DFT results

Task: estimate the HSE06 hybrid DFT result for interstitial O near the interface of SiO2 on Si0.75Ge0.25(001) strained to Si (3.7 Å into the amorphous SiO2 from interface 2, bonded to 1 O + 1 Si at charge 0, bonded to 2 Si at charge -2) (remark: one site in one model; the defect moves or rebonds away from this site; its depth differs with its charge; this method missed its lab check).
Answer: effective correlation energy U_eff at charge state -1 0.70 eV

Task: estimate the HSE06 hybrid DFT result for a Si vacancy near the SiO2/Si0.5Ge0.5(001) interface (Si0.5Ge0.5 strained to Si) (z = 4.9 Å into Si0.5Ge0.5, with z = 0 at interface 1, site surrounded by 2 Ge and 2 Si nearest neighbours) (remark: one site in one model; a nearby site is lower; a lower state of another sort isn't counted; a broken-symmetry spin state; this method missed its lab check).
Answer: effective correlation energy U_eff at charge state 0 0.43 eV and effective correlation energy U_eff at charge state -1 0.39 eV

Q: What does HISS give for interstitial O near the interface of SiO2 on the polar faces of GaN (0.2 Å into the GaN from interface 1, the Ga face, (0001), of GaN against SiO2, bonded to 4 Ga at charge +2, bonded to 3 Ga at charge -2) (remark: one site in one model; includes a wider rearrangement of the stack; the defect moves or rebonds away from this site; not converged with the cell's size; its depth differs with its charge; the same calculation in HSE06 missed its lab check)?
A: The effective correlation energy U_eff at charge state 0 is 1.01 eV.

Q: What does TASK give for interstitial O near the Al2O3/As-terminated In0.5Ga0.5As(001) interface (0.2 Å into the In0.5Ga0.5As from interface 1, the upper As-terminated (001) face of In0.5Ga0.5As against Al2O3, bonded to 1 Al + 1 As at charge +2, bonded to 1 Al + 1 As at charge 0) (remark: one site in one model; includes a wider rearrangement of the stack; the same calculation in HSE06 missed its lab check)?
A: The effective correlation energy U_eff at charge state +1 is -0.06 eV.

Task: estimate the r2SCAN meta-GGA result for missing O atom near the interface of amorphous La2O3 with amorphous HfO2 (3-coordinated site (all Hf) in amorphous HfO2, 5.2 Å away from interface 2) (remark: one site in one model; includes a wider rearrangement of the stack; not converged with the cell's size; a lower structure may be missing; the same calculation in HSE06 missed its lab check).
Answer: effective correlation energy U_eff at charge state +1 -0.35 eV

Task: estimate the HISS result for V_As near the HfO2/GaAs(110) interface (site 7.1 Å inside GaAs from interface 1, where the upper (110) face of GaAs meets HfO2, with 4 Ga nearest neighbours) (remark: one site in one model; the same calculation in HSE06 missed its lab check).
Answer: effective correlation energy U_eff at charge state +2 -0.30 eV, effective correlation energy U_eff at charge state +1 1.03 eV and effective correlation energy U_eff at charge state 0 -0.10 eV

Q: What does HISS give for an Al vacancy near the SiO2/polar-Al0.25Ga0.75N interfaces (3.9 Å into Al0.25Ga0.75N from interface 2, N-polarity (000-1) face of Al0.25Ga0.75N touching SiO2, 4 bonds to N) (remark: one site in one model; a broken-symmetry spin state; the same calculation in HSE06 missed its lab check)?
A: The effective correlation energy U_eff at charge state 0 is 0.87 eV.

Q: What does r2SCAN meta-GGA give for near-interfacial V_O in Si0.75Ge0.25(001)/SiO2/HfO2 (Si0.75Ge0.25 pseudomorphic to Si) (located 1.3 Å into the amorphous SiO2 film from interface 1, the upper (001) Si0.75Ge0.25 surface, bonded to 2 Si atoms) (remark: one site in one model; not converged with the cell's size; the same calculation in HSE06 missed its lab check)?
A: The effective correlation energy U_eff at charge state +1 is -1.32 eV.

Task: estimate the HSE06 hybrid DFT result for O interstitial near the amorphous Al2O3/amorphous InGaZnO4 interface (0.5 Å from interface 2 on the a-InGaZnO4 side, q = +2: 1 O + 1 Zn neighbours, q = -2: 1 Al + 2 In + 1 Zn neighbours) (remark: one site in one model; not converged with the cell's size; this method missed its lab check).
Answer: effective correlation energy U_eff at charge state +1 0.96 eV

Q: What does HSE06 hybrid DFT give for O vacancy close to the Si(001)/HfSiO4 interface (depth 0.7 Å in the amorphous HfSiO4 from interface 2, the bottom (001) face of Si against HfSiO4, site with 2 Hf + 1 Si neighbours) (remark: one site in one model; not converged with the cell's size; a lower structure may be missing; this method missed its lab check)?
A: The effective correlation energy U_eff at charge state +1 is -0.27 eV.

Task: estimate the HSE06 hybrid DFT result for interstitial carbon near the 4H-SiC(1-100)/SiO2 interface (defect bonded to 1 C and 3 Si at q = +2 and to 1 C and 2 Si at q = -2, located in amorphous SiO2 1.0 Å from interface 2) (remark: one site in one model; includes a wider rearrangement of the stack; the defect moves or rebonds away from this site; not converged with the cell's size; this method missed its lab check).
Answer: effective correlation energy U_eff at charge state 0 3.96 eV

Q: What does TASK give for In on As's site near the interface of HfO2 on In-terminated InAs(001) (8.2 Å into the InAs from interface 1, the upper cation-terminated (001) face of InAs against HfO2, at a site bonded to 4 In) (remark: one site in one model; not converged with the cell's size; the same calculation in HSE06 missed its lab check)?
A: The effective correlation energy U_eff at charge state +1 is 0.29 eV.

Task: estimate the r2SCAN meta-GGA result for Ge on Hf's site near the interface of monoclinic HfO2(001) on amorphous SiO2 (site bonded to 7 O atoms, 0.5 Å on the monoclinic HfO2 side of interface 2) (remark: one site in one model; includes a wider rearrangement of the stack; the same calculation in HSE06 missed its lab check).
Answer: effective correlation energy U_eff at charge state 0 3.64 eV

Task: estimate the r2SCAN meta-GGA result for a Si monovacancy near the interface between Al2O3 and Si(001) (in Si, 8.6 Å from interface 1 (upper Si(001) face in contact with Al2O3), site coordinated by 4 Si) (remark: one site in one model; the defect moves or rebonds away from this site; the same calculation in HSE06 missed its lab check).
Answer: effective correlation energy U_eff at charge state -2 0.77 eV

Q: What does r2SCAN meta-GGA give for a Si monovacancy near the interface between HfO2 and Si(001) (3.0 Å into the Si from interface 2, the lower (001) face of Si against HfO2, at a site bonded to 4 Si) (remark: one site in one model; a nearby site is lower; a lower state of another sort isn't counted; not converged with the cell's size; a broken-symmetry spin state; the same calculation in HSE06 missed its lab check)?
A: The effective correlation energy U_eff at charge state +1 is 0.27 eV and the effective correlation energy U_eff at charge state 0 is 0.55 eV.

Task: estimate the HSE06 hybrid DFT result for N interstitial defect near the interface between SiO2 and the underlying Si3N4 (3.1 Å into amorphous Si3N4 from interface 1, bonded to 1 N + 2 Si at charge +1 and to 3 Si at charge -3) (remark: one site in one model; this method missed its lab check).
Answer: effective correlation energy U_eff at charge state 0 0.71 eV, effective correlation energy U_eff at charge state -1 1.80 eV and effective correlation energy U_eff at charge state -2 -0.27 eV

Q: What does HISS give for a single arsenic vacancy near the interface of fully strained Al0.25Ga0.75As on (001)-oriented GaAs (z = 7.8 Å into Al0.25Ga0.75As, with z = 0 at interface 2, site surrounded by 1 Al and 3 Ga nearest neighbours) (remark: one site in one model; not converged with the cell's size; the same calculation in HSE06 missed its lab check)?
A: The effective correlation energy U_eff at charge state -1 is 0.43 eV and the effective correlation energy U_eff at charge state -2 is -0.06 eV.

Task: estimate the HSE06 hybrid DFT result for O interstitial defect in amorphous InGaZnO4 (at a site where it rests at charge 0 as a peroxide ion, with O bonded to Ga at 1.86 Å, and O bonded to Zn at 2.01 Å, In at 2.15 Å) (remark: a learned potential made the glass; not checked against measurements, and a related check on crystals missed; a single hole may be bound too weakly; one site in one model; includes a lasting rearrangement of the glass; a lower form of another sort isn't counted).
Answer: effective U of the defect -1.24 eV

Task: estimate the r2SCAN meta-GGA result for Cu_Ga near the a-Al2O3/a-InGa3Zn2O8 interface (4-coordinated site (all O) in amorphous InGa3Zn2O8, 0.4 Å away from interface 1) (remark: one site in one model; includes a wider rearrangement of the stack).
Answer: effective correlation energy U_eff at charge state 0 1.80 eV

Q: What does TASK give for interstitial O near the interface of amorphous Al2O3 on amorphous In3GaZn2O8 (2.6 Å into the amorphous In3GaZn2O8 from interface 2, bonded to 1 O + 1 Zn at charge +1, bonded to 1 Ga + 1 In + 1 Zn at charge -2) (remark: one site in one model; not converged with the cell's size; its depth differs with its charge; the same calculation in HSE06 missed its lab check)?
A: The effective correlation energy U_eff at charge state 0 is 0.70 eV.

Q: What does HSE06 hybrid DFT give for V_Ga close to the coherent Al0.5Ga0.5N/GaN(0001) heterointerface, Al0.5Ga0.5N strained to GaN (3.6 Å into the GaN from interface 1 (Ga-face (0001) GaN against Al0.5Ga0.5N), site bonded to 4 N) (remark: one site in one model; this method missed its lab check)?
A: The effective correlation energy U_eff at charge state -1 is 0.43 eV and the effective correlation energy U_eff at charge state -2 is 0.40 eV.

Q: What does TASK give for an N vacancy near the interface of amorphous Al2O3 on amorphous Si3N4 (3.1 Å into the amorphous Si3N4 from interface 2, at a site bonded to 3 Si) (remark: one site in one model; not converged with the cell's size; the same calculation in HSE06 missed its lab check)?
A: The effective correlation energy U_eff at charge state 0 is -0.82 eV.

Task: estimate the TASK result for a Si monovacancy near the interface between Si4O5N2 and Si(001) (d = 3.4 Å into Si from interface 1, 4 bonded Si neighbours) (remark: one site in one model; a nearby site is lower; a lower state of another sort isn't counted; a broken-symmetry spin state; the same calculation in HSE06 missed its lab check).
Answer: effective correlation energy U_eff at charge state +1 0.23 eV and effective correlation energy U_eff at charge state 0 0.73 eV

Q: What does r2SCAN meta-GGA give for a single aluminum vacancy near the interface of fully strained Al0.25Ga0.75N on (0001)-oriented GaN (Al0.25Ga0.75N side of interface 2, which is the N-polar (000-1) face of GaN, 6.1 Å in, 4 N nearest neighbours) (remark: one site in one model; the defect moves or rebonds away from this site; a broken-symmetry spin state; the same calculation in HSE06 missed its lab check)?
A: The effective correlation energy U_eff at charge state +2 is -0.42 eV and the effective correlation energy U_eff at charge state +1 is 0.03 eV.

Q: What does HISS give for an interstitial H atom near the interface of a SiO2 layer on Si(111) (5.2 Å from interface 1 in a-SiO2, bonded to 1 H for q = +1 and to 1 H for q = -1) (remark: one site in one model; its rebonding leaves an atom further out short of a bond; the defect moves or rebonds away from this site; the same calculation in HSE06 missed its lab check)?
A: The effective correlation energy U_eff at charge state 0 is 0.90 eV.

Q: What does r2SCAN meta-GGA give for interstitial hydrogen near the interface of amorphous Al2O3 on (-201) β-Ga2O3 (0.2 Å into the β-Ga2O3 from interface 1, bonded to 1 O at charge +1, bonded to 3 Al at charge -1) (remark: one site in one model; includes a wider rearrangement of the stack; not converged with the cell's size; the same calculation in HSE06 missed its lab check)?
A: The effective correlation energy U_eff at charge state 0 is -2.77 eV.

Task: estimate the TASK result for interstitial oxygen close to the interface of a-HfO2 on 1L MoS2 (0.0 Å into the monolayer MoS2 from interface 2, bonded to 1 Hf + 1 S at charge 0, bonded to 1 Hf + 1 S at charge -2) (remark: one site in one model; includes a wider rearrangement of the stack; not converged with the cell's size; the same calculation in HSE06 missed its lab check).
Answer: effective correlation energy U_eff at charge state -1 0.13 eV

Task: estimate the HISS result for C interstitial near the amorphous Al2O3/amorphous InGaZn4O7 interface (a-InGaZn4O7, 1.8 Å from interface 1, bonding 3 O (charge +4) / 1 O + 2 Zn (charge 0)) (remark: one site in one model; not converged with the cell's size; its depth differs with its charge; the same calculation in HSE06 missed its lab check).
Answer: effective correlation energy U_eff at charge state +3 -1.33 eV, effective correlation energy U_eff at charge state +2 2.07 eV and effective correlation energy U_eff at charge state +1 -1.19 eV

Q: What does r2SCAN meta-GGA give for a Si vacancy near the interface of Al2O3 on the (0001) face of 4H-SiC (Al2O3/4H-SiC(0001) (Si face) interface 1, site in the 4H-SiC 5.9 Å from the interface, 4 C neighbours) (remark: one site in one model; the defect moves or rebonds away from this site; the same calculation in HSE06 missed its lab check)?
A: The effective correlation energy U_eff at charge state +1 is 0.66 eV, the effective correlation energy U_eff at charge state 0 is -0.41 eV and the effective correlation energy U_eff at charge state -1 is 0.81 eV.

Q: What does r2SCAN meta-GGA give for interstitial Ga near the interface of amorphous SiO2 on amorphous InGaZnO4 (model 2) (0.5 Å into the amorphous InGaZnO4 from interface 2, bonded to 5 O at charge +3, bonded to 1 In + 3 O at charge +1) (remark: one site in one model; includes a wider rearrangement of the stack; the defect moves or rebonds away from this site; not converged with the cell's size; its depth differs with its charge; the same calculation in HSE06 missed its lab check)?
A: The effective correlation energy U_eff at charge state +2 is -1.83 eV.

Q: What does TASK give for missing O atom near the interface of amorphous La2O3 with amorphous SiO2 (3-coordinated site (all La) in amorphous La2O3, 2.4 Å away from interface 1) (remark: one site in one model; a lower structure may be missing; the same calculation in HSE06 missed its lab check)?
A: The effective correlation energy U_eff at charge state +1 is 0.88 eV.

Task: estimate the TASK result for an O vacancy near the interface of amorphous SiO2 on β-Ga2O3(-201) (3.7 Å into the β-Ga2O3 from interface 1, at a site bonded to 3 Ga) (remark: one site in one model; a nearby site is lower; a lower state of another sort isn't counted; not converged with the cell's size; the same calculation in HSE06 missed its lab check).
Answer: effective correlation energy U_eff at charge state +1 -0.80 eV